First-principles data

The (110) surface of Sc2TiZn3 (space group P4/mmm) (4.6 Å film) was studied in GGA-PBEsol, where its surface energy equals 1.6 J m⁻².
The (11-20) surface of GaAlBi2 (space group R3m) (4.5 Å film) was studied in HSE (remark: doubtful: it includes the strain energy of another functional's geometry), where its surface energy equals 0.3 J m⁻².
Within LDA, the (110) surface of Nb2CN (space group Cmc21) (8.2 Å film) (remark: doubtful: it includes the strain energy of another functional's geometry) is found to have a surface energy of 3.1 J m⁻².
Within PET-OMat-S (machine-learned potential), the (101̄0) surface of Au₂Ag₇ (space group #189) (6.9 Å thick) is found to have a surface energy of 0.7 J m⁻².
Within PBEsol+D3(BJ), the (010) surface of Ga₃Al₂NP₄ (space group #8) (7.5 Å thick) (remark: doubtful: it includes the strain energy of another functional's geometry) is found to have a surface energy of 1.2 J m⁻².
Within GGA-PBEsol, the (001) surface of Co₅Pt₂ (space group #12) (11.4 Å thick) is found to have a surface energy of 2.5 J m⁻².
Within optB86b-vdW, the (100) surface of SnSeTe (space group #12) (5.8 Å thick) (remark: doubtful: it includes the strain energy of another functional's geometry) is found to have a surface energy of 0.2 J m⁻².
The (11-20) surface of TiAgIn (space group P63/mmc) (7.0 Å film) was studied in HSE12s (remark: doubtful: it includes the strain energy of another functional's geometry), where its surface energy equals 1.2 J m⁻².
Within BEEF-vdW, the (100) surface of La₂NBi (space group #129) (7.2 Å thick) (remark: doubtful: it includes the strain energy of another functional's geometry) is found to have a surface energy of 0.9 J m⁻².
Within HSE, the (001) surface of MgCuP (space group #129) (12.2 Å thick) is found to have a surface energy of 0.8 J m⁻².
The (110) surface of Nb₂V₂C₃ (space group #12) (8.7 Å thick) was studied in PET-MAD-S 1.6 (machine-learned potential), where its surface energy equals 3.2 J m⁻².
Within LDA, the (001) surface of Au₄Ag₃In₂ (space group #12) (8.4 Å thick) (remark: doubtful: it includes the strain energy of another functional's geometry) is found to have a surface energy of 1.2 J m⁻².
Within rev-vdW-DF2, the (001) surface of Au₂GeSb (space group #59) (14.8 Å thick) (remark: doubtful: it includes the strain energy of another functional's geometry) is found to have a surface energy of 0.5 J m⁻².
The (010) surface of CdZn₂S₃ (space group #9) (17.6 Å thick) was studied in LDA (remark: doubtful: it includes the strain energy of another functional's geometry), where its surface energy equals 0.6 J m⁻².
The (112̄0) surface of TiAuAl (space group #194) (6.6 Å thick) was studied in HSE12s (remark: doubtful: it includes the strain energy of another functional's geometry), where its surface energy equals 1.8 J m⁻².
The (101̄0) surface of BaPdAg₂In₄ (space group #166) (6.7 Å thick) was studied in HSEsol (remark: doubtful: it includes the strain energy of another functional's geometry), where its surface energy equals 0.9 J m⁻².